Simulation summary

| compound | system | theory | average Bader charge of 2 O atoms 2.4 Å from the defect center [e] | average Bader charge of 4 La atoms 3.0 Å from the defect center [e] | average Bader charge of 2 O atoms 3.1 Å from the defect center [e] | average Bader charge of 2 O atoms 3.3 Å from the defect center [e] | net atomic charge from Bader analysis for one O atom 3.5 Å from the center of the defect [e] | net atomic charge from Bader analysis for one O atom 3.7 Å from the center of the defect [e] |
|---|---|---|---|---|---|---|---|---|
| A-lanthanum oxide | yttrium–nitrogen defect pair (Y_La–N_O), charge -1, on the O site with 6 La at 2.73 Å | DFT (r2SCAN) | -1.39 | 2.05 | -1.45 | -1.37 | -1.39 | -1.37 |